Calculated properties

crystal & space group & case & functional & binding energy of one added H atom [eV] & volume that one added H atom takes up [Å³] & change of the cell's net moment with one H atom added [μB] \\
\hline
Hf4TiN5 & R-3m & interstitial H & r²SCAN & -1.45 & 3.3 & 0.00 \\